Computed values

Crystal & Case & Functional & Remark & Acid ionization constant (pK_a) at 25 °C \\
\hline
loss of H⁺ from [Ni(C2H4NO2)(H2O)4]⁺ to give [Ni(C2H4NO2)(OH)(H2O)3] in water & ligand, in any protonation state: glycinate & r2SCAN-D4/SMD//B3LYP-D4 with no outer waters and a literature proton hydration energy & the same calculation in ωB97M-V/SMD missed its lab check; the method's mean absolute error on like measurements is 4.0 log units & 13.6 \\